V₂ZrS₃Se₃ (P3m1, No. 156) by r²SCAN+D3(BJ) → magnetic moment 0.2 Bohr magnetons per atom